PET-OMat-S (machine-learned potential) predicts that B2Al2NAsP2 (C2, #5) has an energy of formation of -0.36 eV per atom. r2SCAN gives Ba2CaPbTe4 (P2/m) a calculated smallest direct gap of 2.218 eV. WC gives MoCu2 (Fd-3m, #227) a density of states within about 0.2 eV of the Fermi level of 0.864 states/eV per atom. HSE03 gives BaTeSe2 (P4mm, #99) (+1% isotropic strain within the (001) plane) a mean Fermi velocity of 4.354 10⁵ m/s. r2SCAN predicts that In3AlAs2Sb2 (P3m1) (-1% uniaxial strain along [0001]) has a lattice constant a of 4.399 Å, a lattice constant c of 14.37 Å, a density of 5.272 g/cm³, a mean distance to the nearest neighbour of 2.642 Å, a shortest distance from Sb to its first shell of neighbours of 2.758 Å and a longest distance from Sb to its first shell of neighbours of 2.819 Å. SevenNet-l3i5 (machine-learned potential) gives MgPdNiIn (F-43m, #216) a volume of 16.1 Å³ per atom. M06-SX gives TeO3 (R-3c) (+3% uniaxial strain along [0001], other dimensions held) a calculated smallest direct gap of 2.997 eV. HSE06 predicts that LuZnGa2 (P4/mmm, #123) has a bulk modulus of 76 GPa. r2SCAN gives B7N5P2 (I-4m2) a lattice constant a of 2.749 Å, a lattice constant c of 27.37 Å, a density of 3.333 g/cm³ and a mean distance to the nearest neighbour of 1.659 Å. GFN1-xTB (tight binding) gives Be4Te3Se (Amm2, #38) a volume of 21.5 Å³ per atom. r²SCAN+rVV10 gives NaMoAl2F6 (Fm-3m, #225) a largest spin moment on one atom of 1.944 μB. MS2 predicts that In5GaAs6 (P31m, #157) (remark: doubtful: it includes the strain energy of another functional's geometry) has an energy of mixing from InAs and GaAs in the P63mc structure of 4.965 meV/atom. r2SCAN predicts that lithium silicofluoride (Li2SiF6) (P-31m, #162) (remark: doubtful) has a hole mass (harmonic mean over directions) of 6.603 m_e. MACE-MPA-0 (machine-learned potential) gives PtNiGe2Si2 (R-3m) (+1.2% uniaxial strain along [0001]) a volume of 16.3 Å³ per atom. LDA predicts that Nb4TeSe (Imma, #74) has a calculated band gap of 0.00 eV. HSE06 gives InRhPdZn (F-43m, #216) (constrained to the CdRhPdZn lattice) a calculated band gap of 0.00 eV.